compound & space group & case & theory & lattice parameter along the a axis [angstrom] & unit-cell parameter b [angstrom] & length of lattice vector c [angstrom] & average nearest-neighbor distance at the 6-coordinate dopant site [angstrom] & relative change in mean atomic volume [%] \\
\hline
HfZr₂Ti₅N₄ & Pmm2, #25 & phosphorus dopant on a nitrogen site (next to 1 Hf and 5 Ti), 1-in-12 replacement & DFT-r2SCAN & 3.171 & 7.409 & 7.223 & 2.353 & 2.959 \\